With PET-OMat-S (machine-learned potential), we obtain for GaAlP₂ (space group P4̄m2) (+1.5% uniaxial deformation along [100]) an energy relative to the unstrained cell of 1.785 meV/atom and a uniaxial stress, positive in tension of 1.816 GPa.
With HSE12s, we obtain for SnPbGe₃Si₃ (space group Pm) a volume of 25 Å³ per atom.
Calculations on Lu₂CuO₄ (space group Cmce) with DFT (PBEsol) yield a lowest optical phonon at the zone centre (negative if imaginary) of -182.9 cm⁻¹.
Calculations on TaNbC (space group P31m) with DFT (PBEsol) yield a formation energy of -0.6 eV per atom.
With PET-OMAD-S (machine-learned potential), we obtain for Ti₂TaAl₅ (space group I4/mmm) an elastic constant C44 of 95.50 GPa, a Poisson's ratio (Hill average) of 0.251, a longitudinal speed of sound in a polycrystal of 6.229 km/s, a transverse speed of sound in a polycrystal of 3.591 km/s and an elastic Debye temperature of 474.8 K.
With BLYP, we obtain for Ti6Nb3NiPd2 (space group Cmmm) (+3.38% shear strain between [100] and [001]) a calculated band gap of 0.0 eV.
With MS2, we obtain for RbLiCu2Br4 (space group I222) a calculated band gap of 2.4 eV.
With MACE-MPA-0 (machine-learned potential), we obtain for Co5Al4Ge (space group P4/mmm) an elastic constant C44 of 124.1 GPa, a Poisson's ratio (Hill average) of 0.276, a longitudinal speed of sound in a polycrystal of 6.939 km/s, a transverse speed of sound in a polycrystal of 3.859 km/s and an elastic Debye temperature of 564.9 K.